{"formula": "trigonal PbZnTeO6", "sg": "P312", "xc": "r2SCAN", "magnetic moment per atom [μB/atom]": 0.0}